Computed values

wurtzite GaN, interstitial nitrogen, charge +1, spin 1, about Cs symmetry, nucleus: N with 4 Ga at 1.91 to 1.96 Å, 2.87 Å from the atom with the most spin, mean of 4 alike
functional: DD-PBE0 on HSE06 geometries
isotropic ¹⁴N hfcc: 3.46 MHz
¹⁴N anisotropic hyperfine constant b (A∥ = a + 2b): 0.92 MHz
e²Qq/h (¹⁴N): 0.48 MHz
Voronoi atomic spin population ρ: 0.031 electrons

4H-SiC, nitrogen interstitial defect, 4H polytype, charge 0, spin 1/2, about Cs symmetry, nucleus: N with 1 C at 1.37 Å and 2 Si at 1.69 to 1.71 Å, part of the defect, 1.37 Å from the atom with the most spin
functional: HSE06
isotropic ¹⁴N hfcc: -2.10 MHz
¹⁴N anisotropic hyperfine constant b (A∥ = a + 2b): 4.45 MHz
e²Qq/h (¹⁴N): -3.37 MHz
asymmetry parameter of the electric-field-gradient (EFG) tensor: 0.29
Voronoi atomic spin population ρ: 0.071 electrons
integrated p spin density inside the atomic PAW sphere: 0.040 electrons

beta-Si$_{3}$N$_{4}$, boron-vacancy pair ($\mathrm{B_{Si}}$–$\mathrm{Va_{N}}$), charge -1, spin 1/2, on the N site with 3 Si at a mean 1.73 Å, about Cs symmetry, nucleus: N with 3 Si at 1.73 to 1.74 Å, 4.3 Å from the atom with the most spin, mean of 2 alike
functional: DD-PBE0 on HSE06 geometries
remark: this charge is never the stable one
isotropic ¹⁴N hfcc: 4.07 MHz
¹⁴N anisotropic hyperfine constant b (A∥ = a + 2b): 0.18 MHz
e²Qq/h (¹⁴N): -2.35 MHz
Voronoi atomic spin population ρ: 0.005 electrons

sinoite (Si$_{2}$N$_{2}$O), boron-vacancy pair ($\mathrm{B_{Si}}$–$\mathrm{Va_{O}}$), charge 0, spin 1/2, about C1 symmetry, nucleus: N with 3 Si at 1.72 to 1.73 Å, 1.73 Å from the atom with the most spin
functional: PBEsol on HSE06 geometries
isotropic ¹⁴N hfcc: 21.7 MHz
¹⁴N anisotropic hyperfine constant b (A∥ = a + 2b): 3.40 MHz
e²Qq/h (¹⁴N): -1.97 MHz
Voronoi atomic spin population ρ: 0.071 electrons

InGaZnO$_{4}$ in P2/m, monoclinic, oxygen-site nitrogen, Ga and Zn ordered in rows, charge 0, spin 1/2, on the O site with 2 Ga and 2 Zn at a mean 2.03 Å, about Cs symmetry, nucleus: N with 2 Ga at 1.92 Å and 1 Zn at 1.98 Å, part of the defect and with the most spin
functional: HSE06
isotropic ¹⁴N hfcc: 31.1 MHz
¹⁴N anisotropic hyperfine constant b (A∥ = a + 2b): 39.1 MHz
e²Qq/h (¹⁴N): 4.54 MHz
asymmetry parameter of the electric-field-gradient (EFG) tensor: 0.26
Voronoi atomic spin population ρ: 0.843 electrons
PAW-sphere s spin population of the atom: 0.022 electrons

BN in F-43m, O on N's site, charge 0, spin 1/2, about Td symmetry, nucleus: N with 4 B at 1.56 to 1.57 Å, 3.88 Å from the atom with the most spin, mean of 12 alike
functional: DD-PBE0 on HSE06 geometries
remark: this charge is never the stable one; may not be the lowest state of this charge; not fully relaxed; the cell is far too small for this state
isotropic ¹⁴N hfcc: 12.2 MHz
¹⁴N anisotropic hyperfine constant b (A∥ = a + 2b): 0.01 MHz
e²Qq/h (¹⁴N): 0.05 MHz
Voronoi atomic spin population ρ: 0.004 electrons

wurtzite AlN in P63mc, N on Al's site, charge -1, spin 1/2, about Cs symmetry, nucleus: N with 4 Al at 1.80 to 2.22 Å, 2.7 Å from the atom with the most spin
functional: HSE06
isotropic ¹⁴N hfcc: 2.57 MHz
¹⁴N anisotropic hyperfine constant b (A∥ = a + 2b): 1.45 MHz
e²Qq/h (¹⁴N): -0.43 MHz
asymmetry parameter of the electric-field-gradient (EFG) tensor: 0.18
Voronoi atomic spin population ρ: 0.023 electrons
PAW-sphere s spin population of the atom: 0.001 electrons